First-principles data

3C-SiC (F-43m), Co on Si's site, net spin 1 μB at charge 0 and 2 μB at charge -1, in a metastable form at charge -1; HISS (remark: from an extrapolated curve; such barriers missed their lab check, and real ones can be far lower); classical capture barrier from the configuration-coordinate curves (electron capture at charge 0) 0.58 eV; classical capture barrier from the configuration-coordinate curves (hole capture at charge -1) 1.13 eV
β-gallium oxide, Os<sub>Ga</sub> center, 6-fold O-coordinated Ga site, mean distance 2.00 Å, total magnetic moment 2 μB for q = +1 and 1 μB for q = 0; DFT (r2SCAN) (remark: the host also self-traps holes; such barriers missed their lab check, and real ones can be far lower); classical capture barrier from the configuration-coordinate curves (hole capture at charge 0) 1.18 eV; Marcus capture barrier (hole capture at charge 0) 1.23 eV
beta-silicon nitride (P6<sub>3</sub>/m, hexagonal), Mg<sub>Si</sub>–H<sub>i</sub>, net spin moment: 1 μB for charge -2, 0 μB for charge -3; HISS (remark: one charge is never the lowest (negative U); it has rearranged away from the named sites; the pair isn't bound at some charges; one vibration describes it poorly; such barriers missed their lab check, and real ones can be far lower); classical capture barrier from the configuration-coordinate curves (electron capture at charge -2) 0.19 eV; Marcus capture barrier (electron capture at charge -2) 0.01 eV; Marcus capture barrier (hole capture at charge -3) 0.51 eV
ordered Hf<sub>0.5</sub>Zr<sub>0.5</sub>O<sub>2</sub> (Pc, monoclinic), V<sub>O</sub>–V<sub>Zr</sub>, O position, neighbour shell 2 Hf + 1 Zr averaging 2.11 Å, spin moment 0 μB at q = +2, 1 μB at q = +1, metastable at q = +2; DFT (r2SCAN) (remark: a lower electronic state was found; one charge would lose its carrier to a band; one vibration describes it poorly; the host also self-traps holes; such barriers missed their lab check, and real ones can be far lower); classical capture barrier from the configuration-coordinate curves (hole capture at charge +1) 0.60 eV
rutile stannic oxide (P4₂/mnm, tetragonal), rhenium replacing tin, net spin 0 μB at charge +3 and 1 μB at charge +2; hybrid DFT (HSE06) (remark: such barriers missed their lab check, and real ones can be far lower); classical capture barrier from the configuration-coordinate curves (electron capture at charge +3) 0.63 eV; Marcus capture barrier (electron capture at charge +3) 0.63 eV; classical capture barrier from the configuration-coordinate curves (hole capture at charge +2) 0.06 eV; Marcus capture barrier (hole capture at charge +2) 0.06 eV
C (Fd-3m), interstitial N, net spin 0 μB at charge +1 and 1 μB at charge 0; DFT (r2SCAN) (remark: such barriers missed their lab check, and real ones can be far lower); classical capture barrier from the configuration-coordinate curves (hole capture at charge 0) 0.15 eV; Marcus capture barrier (hole capture at charge 0) 0.02 eV
2H-aluminum nitride, B<sub>Al</sub>–H<sub>i</sub>, total magnetic moment 1 μB for q = 0 and 0 μB for q = -1, metastable configuration at q = 0; HISS (remark: one charge is never the lowest (negative U); from an extrapolated curve; such barriers missed their lab check, and real ones can be far lower); classical capture barrier from the configuration-coordinate curves (hole capture at charge -1) 0.67 eV
monoclinic hafnium oxide (P2<sub>1</sub>/c, monoclinic), V<sub>Hf</sub>–H<sub>i</sub>, net spin moment: 1 μB for charge -2, 0 μB for charge -3; HISS (remark: one charge is never the lowest (negative U); such barriers missed their lab check, and real ones can be far lower); classical capture barrier from the configuration-coordinate curves (electron capture at charge -2) 1.47 eV; Marcus capture barrier (electron capture at charge -2) 1.12 eV